Computed values

Formula & Space group & System & Functional & Remark & Result \\
\hline
AlN(0001) with its top Al layer fully capped by NH2 and NH3 in a 3:1 ratio & - & Al atom (bonded to 3 C, and to N of the surface) of intact adsorbed AlEt3, coverage = 1.00/nm2 & r2SCAN+rVV10 & the slab has an unscreened polarization field & minimum bond distance r_min(Al–C) 2.00 Å; length of the longest aluminum–carbon bond 2.01 Å; Al–N bond length to the surface 2.11 Å; height h above the top non-H atom of the adsorbate-free slab 2.2 Å \\
SiF2I(a) → SiF2(a) + I(a) on CoSi2(110)-Co/Si & - & - & rev-vdW-DF2 & this method missed its lab check & activation barrier relative to the adsorbed reactant 0.09 eV \\
clean (110) surface of tungsten & - & O atom (in CO; bonded to C, and to W of the surface; one of 2 alike) of the adsorbed product of the step Co(C5H5)(CO)* → Co(C5H5)* + CO* (earlier: CoCp(CO)2 dissociates at its bond to CO), coverage = 0.88/nm2 & r2SCAN ΔSCF on r2SCAN+rVV10 geometries & its lab check passed, but had no case like this; the product may have lower forms & EB(O 1s) (EF = 0, calibrated to one experimental line) 531.02 eV \\
Al2O3 on GaN(0001) & - & O atom (bonded to 2 Al at 1.85 to 1.90 Å and 1 Ga at 1.92 Å; 4.5 Å from the defect's centre; 0.8 Å into the amorphous Al2O3 from the interface at the Ga face (0001) of GaN) at an N vacancy (charge +1; 1.5 Å into the GaN from the interface at the Ga face (0001) of GaN) in a stack & PBEsol ΔSCF on HSE06 geometries & atoms' shifts narrowly missed their lab check; one small model of the interface; the glass has partly ordered; includes a wider rearrangement of the stack; atoms move off their sites & O 1s core-level shift relative to the same atom in the defect-free structure 0.09 eV; O 1s ΔBE, initial-state part (with defect minus without, same atom) 0.13 eV; final-state term of ΔEB(O 1s) relative to the same atom in the defect-free model -0.04 eV \\
gaseous InC7H16N in the saturated vapor over solid In2(C5H10N)2(Me)4 (C5H10N has SMILES [NH-]C1CCCC1) & - & molecular crystal, space group P21, hypothetical packing copied from the Al analogue & rev-vdW-DF2 & this method missed its lab check on differences between like compounds; melting and decomposition are ignored; this method overstates metal-organics' vapor pressures, on average over tenfold; the real compound may be bridged, and far less volatile; this functional's sublimation energies depend on the pseudopotentials & vapor mole fraction yi at P_sat = 1 Torr 2.4e-06 \\
indium gallium oxide (amorphous, 1 In per 2 Ga) & - & O atom (bonded to 3 Ga; 1.68 Å from the defect) at an O vacancy with one H 3.4 Å away (charge +1; as H on metal; the missing O was bonded to 1 In and 3 Ga; the metals nearest to the vacant site are Ga at 1.8 Å, Ga at 2.0 Å, Ga at 2.2 Å, In at 2.7 Å and Ga at 3.3 Å) & r2SCAN & not checked against measurements; a learned potential made the glass; without the cell's charged background, about 0.2 eV higher per unit of positive charge; with the core hole its sign may differ & ΔEB(O 1s, initial state) with respect to the pristine-film O average 0.14 eV; initial-state oxygen 1s core-electron binding energy minus that of the same atom without the defect -0.15 eV \\
the reaction N2H4* + Cl* → NH2NH* + HCl* on Rh(211) precovered with 5.6 Cl per nm² & - & 1.07 nm² cell & optB88-vdW//rev-vdW-DF2 & not checked against measurements & reaction energy relative to isolated adsorbed species, without coadsorbate interactions 0.76 eV \\
formation of RhH(SH)Cl(CO) from RhCl(CO) and H2S by gas-phase oxidative addition & - & - & PBE0-D3(BJ)//ωB97X-D3(BJ) & the same calculation in ωB97M-V missed its lab check on transition metals' reaction enthalpies & 298 K reaction enthalpy -105.2 kJ mol⁻¹ \\
amorphous In-Ga-Zn oxide (In:Ga:Zn = 3:2:1) & - & O atom (bonded to 2 In and 1 Ga; 3.46 Å from the defect) at interstitial H (charge -1; as a hydroxyl; nearest metals Ga at 2.4 Å, Ga at 2.5 Å, Zn at 2.5 Å, In at 2.7 Å and In at 2.7 Å) & LAK on r2SCAN geometries & such values missed their lab check; a learned potential made the glass; it may ionize in a larger cell; metals trap two of the electrons, and in HSE06 such forms are almost never as stable as charge +1 & ¹⁷O quadrupole coupling constant (C_Q) 4.03 MHz \\
extra O atom at an interstitial site near the amorphous HfO2/amorphous In2O3 interface & - & interface 2, depth 5.0 Å into a-In2O3, CN(In) = 2 and CN(O) = 1 for charge +2, CN(In) = 3 for charge -2 & HSE06 & one site in one model; a metastable level; the glass itself may hold the carrier; the defect moves or rebonds away from this site; its depth differs with its charge; this method missed its lab check & (+2/+1) charge transition level above the a-In2O3 VBM 1.96 eV; (+2/+1) charge transition level below the CBM of amorphous In2O3 0.08 eV; (+2/+1) charge transition level above the a-HfO2 VBM 2.04 eV; (+2/+1) charge transition level below the CBM of amorphous HfO2 3.52 eV \\
Ta(NH2)I3* + H* → Ta(NH2)I2* + HI* on the N-terminated ε-TaN(10-11) surface & - & - & RPBE//rev-vdW-DF2 & the path's real top is probably higher; only an estimate, as no saddle converged & transition-state energy relative to the separately adsorbed reactants 1.94 eV \\
loss of SiH3 from adsorbed Si3H8, giving SiH3SiH2* and SiH3*, on Si-terminated NiSi2(111) already carrying 5.2 CH2CHCH2 per nm² & - & 1.15 nm² of surface per periodic cell & harmonic transition-state theory on optB88-vdW//rev-vdW-DF2 & the same calculation in rev-vdW-DF2 missed its lab check on clean surfaces' barriers; the layer has a lower arrangement that the search missed; the surface itself rearranges; the search may have missed a lower arrangement of the layer; no saddle, and the path may rise further & log10 of the unblocked reaction probability per gas-surface encounter at 300 °C (no blocking by the layer) -21.9 \\
Pd 6-atom cluster supported on TiN(111) with a complete O layer occupying the next layer of N sites & - & lowest-energy structure lying parallel to the surface & r2SCAN+rVV10 & an idealized termination & r_min(Pd-Pd) within the cluster 2.59 Å; shortest interatomic distance to O in the surface 2.09 Å; net Bader charge of the cluster 1.22 e; μ_spin(cluster), Hirshfeld 3.0 Bohr magnetons; E_adh (vs. isolated cluster at its as-adsorbed geometry, positive if bound) 4.37 eV \\
amorphous-phase Al2SiO5 & - & one H2O molecule, at one cell's bottleneck, in a ring of 5 Al, 3 Si and 8 O atoms, centred 1.45 Å from the nearest atom of the undisturbed glass, closest contact H to O 1.65 Å & r2SCAN+rVV10 & not checked against measurements; a learned potential made the glass; bonds of the glass change; for the intact gas, which may also react with the glass; one of the path's saddles is unconfirmed, so the barrier may be too low; a lower path may be missing & energy barrier for permeation from the gas phase to the highest saddle point on the most favourable path through the glass 0.81 eV; energy barrier for diffusion along the easiest path through the glass (highest point minus lowest-energy site) 2.07 eV; zero-point energy (ZPE) correction to the energy barrier for permeation 0.12 eV \\
clean m-HfO2(-111) & - & Zr atom (in C9H17N2Zr; bonded to 2 N and 5 C, and to 2 O of the surface) of the adsorbed product of the step ZrCp(NMe2)3 → Zr(C5H5)(NMe2)2* + NMe2*, coverage = 0.76/nm2 & r2SCAN+rVV10 & the product may have lower forms & height h above the top non-H atom of the adsorbate-free slab 1.4 Å \\
polar Pca2₁ Hf0.5Zr0.5O2 with cation-site fractions of 9.38% La and 9.38% V & - & 0 GPa, Hf13Zr13La3V3O64 quasirandom supercell, single configuration & LDA & - & tr(ε^S)/3 (static, relative) 29.9; εaa(0) at fixed strain, a being the long axis 25.1; static dielectric constant along b at fixed strain 31.5; clamped static relative permittivity along the polar axis c 33.2 \\
polar Pca2₁ phase of HfO2 with 6.25 cat.% Tb and compensating vacancies on 1.56% of O sites & - & zero stress, single Hf30Tb2O63 SQS cell, homogeneous polarization switching with polar and spacer layers interchanged & HSE06 on r2SCAN+rVV10 geometries & another path to the same state is lower; 4f levels left out & calculated E_gap (at the transition state) 5.1 eV \\
reaction Ni(dmap)2* → Ni(dmap)* + dmap* on Ni/Si-terminated NiSi(111) precovered with 10.4 O per nm² & - & 1.54 nm² cell, dmap: 1-dimethylamino-2-propoxide & harmonic transition-state theory on optB88-vdW//rev-vdW-DF2 & the same calculation in rev-vdW-DF2 missed its lab check on clean surfaces' barriers; the surface itself rearranges; the layer rearranges into a lower form than its reference; the layer has a lower arrangement that the search missed; the barrier may be far too high, as the path may not begin at the reactant's lowest pose; counts from the reactant's rearranged layer; the top may be too high, as its layer is in a higher form than the reactant's; may include a further rebuilding of the surface; a lower path may have been missed & log10(k_rev/s⁻¹) at 300 °C, per site at unit coverages -28.1 \\
clean (0001) surface of cobalt & - & C atom (in C4O4W; bonded to O and W; one of 3 alike) of the adsorbed product of the step W(CO)5* → W(CO)4* + CO* (earlier: W(CO)6 dissociates at its bond to CO), coverage = 1.19/nm2 & r2SCAN ΔSCF on r2SCAN+rVV10 geometries & its lab check passed, but had no case like this; the product may have lower forms & EB(C 1s) (EF = 0, calibrated to one experimental line) 285.56 eV \\
amorphous ZrO2 film on amorphous SiO2 & - & O vacancy (charge +2; 2.8 Å into the amorphous ZrO2 from the interface; nearest its centre are O at 1.6 Å, O at 1.6 Å and Zr at 1.6 Å) in a stack & PBEsol on HSE06 geometries & atoms' shifts narrowly missed their lab check; one small model of the interface; includes a wider rearrangement of the stack; atoms move off their sites & defect-induced initial-state ΔEB(O 1s) for one atom at a distance of 3.3 Å from the defect center 0.88 eV; defect-induced initial-state ΔEB(O 1s) for one atom at a distance of 3.4 Å from the defect center 0.10 eV; defect-induced chemical shift of the zirconium 3d binding energy (initial state, one atom, lower-valued of 2 environments at 3.5 Å from the defect centre) 0.30 eV; initial-state contribution to the defect-induced Zr 3d binding-energy shift ΔEB of an individual atom 3.5 Å from the defect center (algebraically higher of 2 distinct shifts at that distance) 0.52 eV \\
non-crystalline In–Ga–Zn oxide with [In]:[Ga]:[Zn] = 1:2:1 & - & In atom (bonded to 6 O at 2.11 to 2.38 Å) (the lower in coupling of 2 such), defect-free, melt-quenched sample 7 & r2SCAN & such values missed their lab check, which had only other elements; a learned potential made the glass & ¹¹⁵In quadrupolar coupling constant C_Q 140 MHz; asymmetry parameter of the nuclear quadrupole interaction 0.87 \\
InAl3As4 & P-43m, #215 & In-site B, alloy with an ordered atomic arrangement & HSE06 & - & d_min(B–As), q = 0 2.17 Å; off-center displacement of B (charge state 0) 0.02 Å \\
α-cristobalite SiO2(101) with 4.9 Q³ silanols/nm² & - & C atom (in a molecule with no bond to the surface; bonded to 3 H and Si; one of 3 alike) of intact adsorbed SiMe3(OH), coverage = 0.61/nm2 & PBEsol ΔSCF on r2SCAN+rVV10 geometries & its lab check passed, but had no case like this & C 1s binding energy (referenced to the vacuum level of the adsorbate-free surface, calibrated to one measured line) 289.99 eV \\
N_Si defect near the polar-face SiO2/4H-SiC interface & - & in 4H-SiC, 0.6 Å from C-face SiO2/4H-SiC(000-1) interface 2, site coordinated by 4 C & HSE06 & one site in one model; one charge is only metastable; includes a wider rearrangement of the stack; this method missed its lab check & (-1/-3) charge transition level above the a-SiO2 VBM 6.55 eV; (-1/-3) charge transition level below the CBM of amorphous SiO2 0.92 eV; (-2/-3) charge transition level above the VBM of 4H-SiC 4.04 eV; EC − E(-2/-3) for 4H-SiC -0.90 eV; (-2/-3) charge transition level above the a-SiO2 VBM 6.39 eV; (-2/-3) charge transition level below the CBM of amorphous SiO2 1.08 eV \\
amorphous In-Ga-Zn oxide (In:Ga:Zn = 2:1:1) & - & Ga atom (bonded to 5 O; 3.91 Å from the defect) at an O vacancy holding one H (charge +1; as H on metal; the missing O was bonded to 3 In and 1 Zn; nearest metals In at 2.0 Å, Zn at 2.0 Å, In at 2.3 Å, In at 2.4 Å and Ga at 3.2 Å) & HSE06 on r2SCAN geometries & such values missed their lab check; a learned potential made the glass & gallium-71 quadrupolar coupling C_Q 14.4 MHz \\
intermediate in the aqueous cleavage of the Ge-Ge bond of GeH3-GeH3 (a cluster model of germanium) by water (helped by NH3) & - & 3 further explicit waters, etchant at 1 mol/L, direct path with no adduct; at this point: with the bond broken and a new group on the center & B3LYP-D4/C-PCM & - & Ge-Ge bond distance (bond to the leaving group) 4.501 Å; Ge-O bond length (entering group) 1.832 Å; angle subtended at the central atom by the added group and the leaving group 41 degrees \\
amorphous In-Ga-Zn oxide (In:Ga:Zn = 1:1:2) & - & O atom (bonded to 1 Ga and 3 Zn; 3.35 Å from the defect) at interstitial H (charge +1; as a hydroxyl; nearest metals Zn at 2.4 Å, Zn at 2.6 Å, Ga at 2.6 Å, In at 2.8 Å and Ga at 2.8 Å) & HSE06 on r2SCAN geometries & such values missed their lab check; a learned potential made the glass & ¹⁷O quadrupole coupling constant (C_Q) -3.07 MHz \\
reaction between H3PO4 and Ti(OH)3(OSiF3) in aqueous solution giving SiF3(OP(O)(OH)2) and Ti(OH)4 & - & 1 mol dm⁻³ in pure water, undissociated forms, no explicit solvent & DLPNO-CCSD(T)/CBS//B3LYP-D4 plus ωB97M-V/SMD solvation & checked against only a few measurements & G(products) − G(reactants) at 25 °C 41.2 kJ mol⁻¹ \\
the reaction C2H2* → 2 CH* on Al-terminated NiAl(100) & - & - & harmonic transition-state theory on RPBE//rev-vdW-DF2 & - & log10(kf/s⁻¹) at 200 °C -6.6; log10(kf/s⁻¹) at 300 °C -3.1; log10(kf/s⁻¹) at 400 °C -0.6; log10(k_rev/s⁻¹) at 300 °C, per site at unit coverages -5.9; log10 of the reactive sticking probability at 300 °C 0.0 \\
bixbyite In2O3 & Ia-3, #206 & In-site Be, In site symmetry C2, defect charge +3, Be off-site, excl. free-carrier scattering, N_def = 1e20 cm^-3 & r2SCAN + T-matrix and Boltzmann transport & this method missed its lab check on dopants that give free carriers; the defect's scattering is probably a little low & lattice thermal conductivity κL at 300 K for a boundary mean free path of 20 nm 3.10 W m⁻¹ K⁻¹; lattice thermal conductivity κL at 300 K for a boundary mean free path of 100 nm 4.80 W m⁻¹ K⁻¹; lattice thermal conductivity κL at 300 K for a boundary mean free path of 1000 nm 7.89 W m⁻¹ K⁻¹ \\
Si_Ga defect near the interface of SiO2 with the polar faces of GaN & - & depth 3.3 Å in the GaN, Ga-polar (0001) face against SiO2, interface 1 & r2SCAN & one site in one model; the same calculation in HSE06 missed its lab check & E(+1/0) − EV, with EV of GaN 2.24 eV \\
gallium zinc oxide (amorphous, 5 Ga per 1 Zn) & - & O atom (neighbours Ga at 1.82 Å (which has 4 O), Ga at 1.95 Å (4 O), Zn at 1.99 Å (4 O)), pristine structure from quench run 6, 1 eV line broadening, absolute energy scale set by the measured peak of ZnO & LAK with a full core hole on r2SCAN geometries & not checked against measurements; a learned potential made the glass & peak absorption cross section at the oxygen K edge (1st peak out of 4) 1.00 Mb; O K-edge absorption cross section at the 2nd of 4 peaks 0.76 Mb; O K-edge NEXAFS cross section at the 3rd of 4 maxima 0.63 Mb; O K-edge absorption cross section at the 4th of 4 peaks 0.49 Mb \\